{"formula": "NiZnGe₂O₆", "sg": "C2/c, monoclinic", "case": "start: r²SCAN", "xc": "G0W0@r²SCAN", "r2SCAN+G0W0 band gap [eV]": 3.56, "minimum spin-conserving direct band gap (r2SCAN+G0W0) [eV]": 3.56, "splitting between majority- and minority-spin conduction band minima in r²SCAN-based G0W0 [eV]": 0.00, "exchange splitting of the valence band maximum from G₀W₀ on top of r²SCAN [eV]": 0.00}
{"formula": "tetragonal VPbO₃", "case": "start: r²SCAN", "xc": "G0W0@r²SCAN", "r2SCAN+G0W0 band gap [eV]": 2.23, "minimum spin-conserving direct band gap (r2SCAN+G0W0) [eV]": 2.41, "splitting between majority- and minority-spin conduction band minima in r²SCAN-based G0W0 [eV]": 0.00, "exchange splitting of the valence band maximum from G₀W₀ on top of r²SCAN [eV]": 0.00}
{"formula": "Mo₂MgO₄", "sg": "Fd3̄m, cubic", "case": "start: r²SCAN", "xc": "G0W0@r²SCAN", "r2SCAN+G0W0 band gap [eV]": 2.29, "minimum spin-conserving direct band gap (r2SCAN+G0W0) [eV]": 2.29, "splitting between majority- and minority-spin conduction band minima in r²SCAN-based G0W0 [eV]": 0.00, "exchange splitting of the valence band maximum from G₀W₀ on top of r²SCAN [eV]": 0.00}
{"formula": "MoYO₃", "sg": "Pnma, orthorhombic", "case": "start: r²SCAN", "xc": "G0W0@r²SCAN", "r2SCAN+G0W0 band gap [eV]": 2.44, "minimum spin-conserving direct band gap (r2SCAN+G0W0) [eV]": 2.44, "splitting between majority- and minority-spin conduction band minima in r²SCAN-based G0W0 [eV]": 0.00, "exchange splitting of the valence band maximum from G₀W₀ on top of r²SCAN [eV]": 0.00}
{"formula": "inverse trirutile WCr₂O₆", "sg": "P4₂/mnm, tetragonal", "case": "start: r²SCAN", "xc": "G0W0@r²SCAN", "r2SCAN+G0W0 band gap [eV]": 1.99, "minimum spin-conserving direct band gap (r2SCAN+G0W0) [eV]": 2.20, "splitting between majority- and minority-spin conduction band minima in r²SCAN-based G0W0 [eV]": 0.00, "exchange splitting of the valence band maximum from G₀W₀ on top of r²SCAN [eV]": 0.00}
{"formula": "CaCrTeO6", "sg": "P-31c", "case": "start: r²SCAN", "xc": "G0W0@r²SCAN", "r2SCAN+G0W0 band gap [eV]": 2.21, "minimum spin-conserving direct band gap (r2SCAN+G0W0) [eV]": 2.28, "splitting between majority- and minority-spin conduction band minima in r²SCAN-based G0W0 [eV]": 0.00, "exchange splitting of the valence band maximum from G₀W₀ on top of r²SCAN [eV]": 0.00}
{"formula": "Sc₂MnNiO₆", "sg": "P2₁/c, monoclinic", "case": "start: r²SCAN", "xc": "G0W0@r²SCAN", "r2SCAN+G0W0 band gap [eV]": 2.85, "minimum spin-conserving direct band gap (r2SCAN+G0W0) [eV]": 3.03, "splitting between majority- and minority-spin conduction band minima in r²SCAN-based G0W0 [eV]": 0.00, "exchange splitting of the valence band maximum from G₀W₀ on top of r²SCAN [eV]": 0.19}
{"formula": "double perovskite TiMnLa₂O₆", "case": "start: r²SCAN", "xc": "G0W0@r²SCAN", "r2SCAN+G0W0 band gap [eV]": 2.98, "minimum spin-conserving direct band gap (r2SCAN+G0W0) [eV]": 2.98, "splitting between majority- and minority-spin conduction band minima in r²SCAN-based G0W0 [eV]": 0.00, "exchange splitting of the valence band maximum from G₀W₀ on top of r²SCAN [eV]": 0.00}
{"formula": "V₂SiO₅", "sg": "Fddd, orthorhombic", "case": "start: r²SCAN", "xc": "G0W0@r²SCAN", "r2SCAN+G0W0 band gap [eV]": 2.06, "minimum spin-conserving direct band gap (r2SCAN+G0W0) [eV]": 2.15, "splitting between majority- and minority-spin conduction band minima in r²SCAN-based G0W0 [eV]": 0.00, "exchange splitting of the valence band maximum from G₀W₀ on top of r²SCAN [eV]": 0.00}
{"formula": "V₂TiO₄", "sg": "Fd3̄m, cubic", "case": "start: r²SCAN", "xc": "G0W0@r²SCAN", "r2SCAN+G0W0 band gap [eV]": 1.38, "minimum spin-conserving direct band gap (r2SCAN+G0W0) [eV]": 1.44, "splitting between majority- and minority-spin conduction band minima in r²SCAN-based G0W0 [eV]": 0.00, "exchange splitting of the valence band maximum from G₀W₀ on top of r²SCAN [eV]": 0.00}
{"formula": "CoLa₂CaO₆", "sg": "R3̄, rhombohedral", "case": "start: r²SCAN", "xc": "G0W0@r²SCAN", "r2SCAN+G0W0 band gap [eV]": 1.49, "minimum spin-conserving direct band gap (r2SCAN+G0W0) [eV]": 1.54, "splitting between majority- and minority-spin conduction band minima in r²SCAN-based G0W0 [eV]": 1.19, "exchange splitting of the valence band maximum from G₀W₀ on top of r²SCAN [eV]": 0.63}